Simulation summary

SnHg3Se4 (Pmn21, No. 31) by rev-vdW-DF2 (remark: doubtful) => hole mass (harmonic mean over directions) 0.717 m_e